Formula & Space group & Functional & Remark & Result \\
\hline
Sr₂ScV₂O₉ & P2₁/m & r²SCAN+U & the magnetic order is undecided & net magnetic moment μ 0.07 μB per atom \\
Ge₃Si₉N₁₆ & P6̄ & DFT (r2SCAN) & - & formation energy per atom -1.00 eV atom⁻¹ \\
Bi₂Se₂S & Pnma & r²SCAN+rVV10 & - & V/N 27.1 Å³ per atom \\
BePdCl₆ & P1 & DFT (r2SCAN) & - & bulk modulus B 7 GPa \\